DFT results

MgCu$_{2}$GeTe$_{4}$ (I-42m, tetragonal) was studied in LMBJ, where its mean electron mass equals 0.35 electron masses.
CaAuCuSi2 (I-4m2) was studied in r2SCAN, where its density of states within about 0.2 eV of the Fermi level equals 0.269 states/eV per atom, its Drude plasma energy (mean over directions) equals 5.593 eV, its Drude plasma energy (in the basal plane) equals 5.367 eV, its Drude plasma energy (along c) equals 6.021 eV, its resistivity times mean free path, ρλ (mean over directions) equals 14.40 10⁻¹⁶ Ω m² and its resistivity times mean free path, ρλ (in the basal plane) equals 15.66 10⁻¹⁶ Ω m².
CoCdS₂ (P4̄m2, No. 115) was studied in rVV10 (remark: not the ground state), where its elastic constant C44 equals 7.32 GPa, its largest spin moment on one atom equals 2.383 μB and its Poisson's ratio (Hill average) equals 0.359.
Within r2SCAN, L12 Fe3Pt (Pm-3m) is found to have a lattice constant a of 3.746 Å, a density of 11.46 g/cm³, a mean distance to the nearest neighbour of 2.649 Å and a mean distance from Fe to its 12 nearest neighbours of 2.649 Å. Measurements on Fe3Pt (Pm-3m) find a = 3.727 Å (Cu3Au type (L1_2)).
CaWO4 (P2/c) was studied in r2SCAN, where its calculated smallest direct gap equals 4.012 eV.
Within BEEF-vdW, TiRu (R-3m, rhombohedral) is found to have a density of states within about 0.4 eV of the Fermi level of 0.322 states/eV per atom.
IrAl2 (Immm) was studied in LDA, where its energy of formation equals -0.77 eV per atom.
Within PBEsol, In2Al2AsSb3 (P3m1) is found to have a shear modulus (Hill average) of 24.29 GPa, a Young's modulus (Hill average) of 62.82 GPa, an elastic constant C11 of 85.45 GPa, an elastic constant C12 of 37.66 GPa, an elastic constant C13 of 26.86 GPa and an elastic constant C33 of 102.5 GPa.
bismuth oxyselenide (Bi$_{2}$O$_{2}$Se) (I4/mmm, tetragonal) (under 10 GPa) was studied in PBEsol (remark: without LO-TO splitting), where its top optical phonon equals 480 cm⁻¹.
Within MACE-MPA-0 (machine-learned potential), Cu$_{2}$CdTi$_{6}$ (Fmmm, orthorhombic) is found to have an elastic Debye temperature of 343.4 K.
Within PBEsol, CuNa$_{2}$LiO$_{2}$ (I4/mmm, tetragonal) is found to have a lowest optical phonon at the zone centre (negative if imaginary) of 162.7 cm⁻¹, a mean electronic relative permittivity of 3.934, a mean lattice thermal conductivity at 300 K of 7.395 W/(m K), a lattice thermal conductivity across the c axis at 300 K of 4.341 W/(m K), a lattice thermal conductivity along the c axis at 300 K of 13.50 W/(m K) and a mean lattice thermal conductivity at 300 K with a single isotope of each element of 7.474 W/(m K).
Within HSE06, Ni$_{6}$VTa (Cmmm, orthorhombic) is found to have a longitudinal speed of sound in a polycrystal of 5.963 km/s, a transverse speed of sound in a polycrystal of 3.125 km/s and an elastic Debye temperature of 462.6 K.